compound	system	functional	remark	result
reaction Ru(cymene)(tmm)* → Ru(tmm)* + cymene* on Ru(0001) precovered with 7.5 O per nm²	1.59 nm² cell, cymene: p-cymene, tmm: trimethylenemethane	harmonic transition-state theory on optB88-vdW//rev-vdW-DF2	the same calculation in rev-vdW-DF2 missed its lab check on clean surfaces' barriers; the path may rise further; any barrier to entering the layer is left out; only an estimate, as no saddle converged; may be too fast, as any rise to the separated fragments isn't counted	base-10 logarithm of the reaction probability per incident gas molecule at 300 °C, if not blocked by the layer -4.4
reaction Rh(C2H4)2(Cp)* → Rh(C2H4)(Cp)* + C2H4* on Rh(111) precovered with 7.6 CO per nm²	1.57 nm² cell	harmonic transition-state theory on optB88-vdW//rev-vdW-DF2	the same calculation in rev-vdW-DF2 missed its lab check on clean surfaces' barriers; any barrier to entering the layer is left out; may be too fast, as any rise to the separated fragments isn't counted	base-10 logarithm of the reaction probability per incident gas molecule at 300 °C, if not blocked by the layer -5.5
MoO$_2$F$_2$* → MoO$_2$F* + F* on Mo(110) already carrying 14.3 × 10¹⁴ Al adatoms/cm²	1.12 nm² cell	harmonic transition-state theory on r2SCAN+rVV10//rev-vdW-DF2	the same calculation in rev-vdW-DF2 missed its lab check on clean surfaces' barriers; may be too fast, as any rise to the separated fragments isn't counted	log10 of the reactive uptake coefficient per gas-surface collision at T = 300 °C 0.0
*HCOOH → *COOH + *H on CO*-precovered Ir(211), 9.1 CO* nm⁻²	1.09 nm² cell	harmonic transition-state theory on r2SCAN+rVV10//rev-vdW-DF2	the same calculation in rev-vdW-DF2 missed its lab check on clean surfaces' barriers; any barrier to entering the layer is left out	base-10 logarithm of the reaction probability per incident gas molecule at 300 °C, if not blocked by the layer -3.2